{"compound": "CaPd2Al3", "space_group": "P6/mmm", "method": "r2SCAN+rVV10", "Vzz(Ca) [10²¹ V/m²]": 2.58, "EFG asymmetry parameter η at Ca": 0.00, "highest ⁴³Ca NQR frequency [MHz]": 0.55, "⁴³Ca quadrupolar coupling constant [MHz]": 2.55}
{"compound": "CaPdSi", "space_group": "P21/c", "method": "r2SCAN+rVV10", "Vzz(Ca) [10²¹ V/m²]": 1.26, "EFG asymmetry parameter η at Ca": 0.99, "highest ⁴³Ca NQR frequency [MHz]": 0.24, "⁴³Ca quadrupolar coupling constant [MHz]": 1.24}